Simulation summary

Compound, Space group, Case, expt., Theory, Remark, Result
tetragonal Ba2KRbP2, P-4m2, 2:2 superlattice, -, HSE06, -, theoretical density 3.346 g/cm^3; mean NN distance 3.328 Å; lattice constant a 5.449 Å; lattice parameter c 15.41 Å; average distance between K and its 4 nearest neighbours 3.318 Å; average distance between Rb and its 4 nearest neighbours 3.356 Å
trigonal PbSnTi6, P-3, 3:3 superlattice, -, r2SCAN, -, theoretical density 7.021 g/cm^3; mean NN distance 2.700 Å; lattice constant a 7.427 Å; lattice parameter c 9.106 Å; average distance between Sn and its 12 nearest neighbours 2.902 Å; average distance between Pb and its 12 nearest neighbours 2.973 Å
Hf2SiGeO8, P2/c, 2 + 2 superlattice, -, HSE06, -, theoretical density 7.324 g/cm^3; mean NN distance 1.747 Å; lattice constant a 5.572 Å; b 9.340 Å; lattice parameter c 5.575 Å; β (conventional cell) 113.7 °
monoclinic VCoSe3, P21/m, -, -, r2SCAN, -, theoretical density 6.560 g/cm^3; mean NN distance 2.384 Å; lattice constant a 6.339 Å; b 3.455 Å; lattice parameter c 8.343 Å; β (conventional cell) 106.0 °
tetragonal Ga2ZnIr2Co2Fe, P4mm, 1:1 superlattice, -, PBEsol, -, theoretical density 12.78 g/cm^3; mean NN distance 2.482 Å; lattice constant a 4.138 Å; lattice parameter c 5.790 Å; average distance between Ir and its 8 nearest neighbours 2.588 Å; average distance between Co and its 8 nearest neighbours 2.466 Å
monoclinic AlCoFeMnSc2, P2/m, 2:2 superlattice, -, PBEsol, -, theoretical density 5.591 g/cm^3; mean NN distance 2.565 Å; lattice constant a 4.943 Å; b 4.820 Å; lattice parameter c 14.29 Å; β (conventional cell) 90.41 °
hexagonal In3Al3Os2Hf4, P-6m2, 1:1 superlattice, -, r2SCAN, -, theoretical density 11.50 g/cm^3; mean NN distance 2.762 Å; lattice constant a 5.388 Å; lattice parameter c 8.730 Å; average distance between Al and its 6 nearest neighbours 2.654 Å; average distance between In and its 6 nearest neighbours 2.726 Å
TaTiW2, Pmma, 2 + 2 superlattice, -, r2SCAN, -, theoretical density 15.07 g/cm^3; mean NN distance 2.744 Å; lattice constant a 4.522 Å; b 3.213 Å; lattice parameter c 9.050 Å; average distance between Ti and its 8 nearest neighbours 2.766 Å
Cr3Mo3Ge2, R-3, 2 + 2 superlattice, -, r2SCAN, -, theoretical density 9.077 g/cm^3; mean NN distance 2.401 Å; lattice constant a 6.742 Å; lattice parameter c 16.43 Å; average distance between Cr and its 14 nearest neighbours 2.750 Å; average distance between Mo and its 14 nearest neighbours 2.782 Å
trigonal CuYMgAs2, P3m1, -, -, r2SCAN, -, theoretical density 5.279 g/cm^3; mean NN distance 2.601 Å; lattice constant a 4.154 Å; lattice parameter c 6.874 Å; average distance between As and its 7 nearest neighbours 2.728 Å
SnAu, P6/mmm, 1 + 1 superlattice, "SnAu (δ, P63/mmc): density 11700 kg/m³", r2SCAN, -, theoretical density 11.41 g/cm^3; mean NN distance 2.804 Å; lattice constant a 3.076 Å; lattice parameter c 5.607 Å; average distance between Sn and its 8 nearest neighbours 3.008 Å; average distance between Au and its 8 nearest neighbours 3.008 Å
AlB2-type LuB2, P6/mmm, -, "density 9.656 g/cm³ (X-ray density), a = 3.246, c = 3.704 Å (hexagonal)", r2SCAN, -, theoretical density 9.791 g/cm^3; mean NN distance 2.118 Å; lattice constant a 3.231 Å; lattice parameter c 3.687 Å; average distance between Lu and its 12 nearest neighbours 2.623 Å
orthorhombic PtNiCo2La2, Pmna, 2:2 superlattice, -, PBEsol, -, theoretical density 9.311 g/cm^3; mean NN distance 2.539 Å; lattice constant a 4.028 Å; b 16.17 Å; lattice parameter c 7.110 Å; average distance between Ni and its 3 nearest neighbours 2.393 Å
Sr4Ag4AsPBi2, P3m1, 1 + 1 superlattice, -, PBEsol, -, theoretical density 6.882 g/cm^3; mean NN distance 2.901 Å; lattice constant a 4.660 Å; lattice parameter c 16.76 Å; average distance between P and its 3 nearest neighbours 2.692 Å; average distance between As and its 3 nearest neighbours 2.693 Å
monoclinic ZrHfO4, Pm, 1:1 superlattice, -, HSE06, -, theoretical density 8.234 g/cm^3; mean NN distance 2.071 Å; lattice constant a 3.762 Å; b 3.453 Å; lattice parameter c 5.182 Å; β (conventional cell) 90.22 °
rhombohedral SbGaSe2Te, R3m, -, -, HSE06+D3, -, theoretical density 5.591 g/cm^3; mean NN distance 2.630 Å; lattice constant a 4.004 Å; lattice parameter c 30.61 Å; average distance between Sb and its 6 nearest neighbours 2.910 Å
Lu6Al2CO, P4/mmm, 2 + 2 superlattice, -, r2SCAN, -, theoretical density 9.295 g/cm^3; mean NN distance 2.507 Å; lattice constant a 4.667 Å; lattice parameter c 18.57 Å; average distance between O and its 6 nearest neighbours 2.322 Å; average distance between C and its 6 nearest neighbours 2.337 Å
ZrTiMn2Co2Ga2, P-4m2, 2 + 2 superlattice, -, PBEsol, -, theoretical density 8.155 g/cm^3; mean NN distance 2.541 Å; lattice constant a 4.173 Å; lattice parameter c 11.84 Å; average distance between Ti and its 8 nearest neighbours 2.523 Å; average distance between Zr and its 8 nearest neighbours 2.595 Å
tetragonal Al3SbTe2, I4/mmm, -, -, r2SCAN, -, theoretical density 5.205 g/cm^3; mean NN distance 2.861 Å; lattice constant a 4.093 Å; lattice parameter c 17.44 Å; average distance between Sb and its 6 nearest neighbours 2.872 Å
tetragonal MoAs, I41md, -, -, r2SCAN, -, theoretical density 8.763 g/cm^3; mean NN distance 2.549 Å; lattice constant a 3.343 Å; lattice parameter c 11.59 Å; average distance between Mo and its 6 nearest neighbours 2.554 Å
tetragonal Mn4BC, P4/mcc, 1:1 superlattice, -, PBEsol, -, theoretical density 8.003 g/cm^3; mean NN distance 2.076 Å; lattice constant a 4.854 Å; lattice parameter c 4.273 Å; average distance between B and its 10 nearest neighbours 2.132 Å; average distance between C and its 10 nearest neighbours 2.079 Å
monoclinic TiHfTe4, C2/m, -, -, r²SCAN+D3(BJ), -, theoretical density 7.062 g/cm^3; mean NN distance 2.803 Å; lattice constant a 14.89 Å; b 3.874 Å; lattice parameter c 6.721 Å; β (conventional cell) 116.7 °
Hf2Zr2MnFe3, P4mm, 2 + 2 superlattice, -, PBEsol, -, theoretical density 10.46 g/cm^3; mean NN distance 2.685 Å; lattice constant a 3.115 Å; lattice parameter c 12.47 Å; average distance between Hf and its 8 nearest neighbours 2.693 Å; average distance between Zr and its 8 nearest neighbours 2.704 Å
trigonal Ir6NbTa, P-3m1, 2:2 superlattice, -, r2SCAN, -, theoretical density 19.91 g/cm^3; mean NN distance 2.739 Å; lattice constant a 5.551 Å; lattice parameter c 8.920 Å; average distance between Nb and its 12 nearest neighbours 2.768 Å; average distance between Ta and its 12 nearest neighbours 2.768 Å
monoclinic W2MnMgO8, P2, 1:1 superlattice, -, HSE06, not the ground state, theoretical density 7.064 g/cm^3; mean NN distance 1.872 Å; lattice constant a 4.758 Å; b 5.736 Å; lattice parameter c 4.953 Å; β (conventional cell) 90.93 °
orthorhombic CrNb5, Cmmm, -, -, r2SCAN, -, theoretical density 8.449 g/cm^3; mean NN distance 2.687 Å; lattice constant a 4.701 Å; b 13.35 Å; lattice parameter c 3.236 Å; average distance between Nb and its 8 nearest neighbours 2.816 Å
Fe2RuRhPt2, P4mm, 2 + 2 superlattice, -, PBEsol, -, theoretical density 14.82 g/cm^3; mean NN distance 2.563 Å; lattice constant a 2.677 Å; lattice parameter c 22.07 Å; average distance between Rh and its 12 nearest neighbours 2.666 Å; average distance between Ru and its 12 nearest neighbours 2.645 Å
rhombohedral CaAsH, R3m, -, -, r2SCAN, -, theoretical density 3.353 g/cm^3; mean NN distance 1.897 Å; lattice constant a 4.521 Å; lattice parameter c 9.739 Å; average distance between Ca and its 3 nearest neighbours 2.613 Å
cubic Cu3AsSe4, P-43m, -, "Cu3AsSe4 (I-42m): density 5.74 g/cm³ (298 K, pycnometric)", r2SCAN, -, theoretical density 5.622 g/cm^3; mean NN distance 2.395 Å; lattice constant a 5.559 Å; average distance between Se and its 4 nearest neighbours 2.408 Å
tetragonal Al2CuRuCo, P4mm, 1:1 superlattice, -, r2SCAN, -, theoretical density 7.505 g/cm^3; mean NN distance 2.497 Å; lattice constant a 2.901 Å; lattice parameter c 14.60 Å; average distance between Ru and its 8 nearest neighbours 2.565 Å; average distance between Co and its 8 nearest neighbours 2.478 Å
GdTi2Ir2, I4/mmm, -, -, PBEsol, -, theoretical density 11.21 g/cm^3; mean NN distance 2.662 Å; lattice constant a 4.206 Å; lattice parameter c 10.67 Å; average distance between Gd and its 16 nearest neighbours 3.318 Å
TaNbAu6Zn4, P4/mmm, 1 + 1 superlattice, -, r2SCAN, -, theoretical density 14.61 g/cm^3; mean NN distance 2.776 Å; lattice constant a 2.959 Å; lattice parameter c 22.30 Å; average distance between Nb and its 12 nearest neighbours 2.912 Å; average distance between Ta and its 12 nearest neighbours 2.903 Å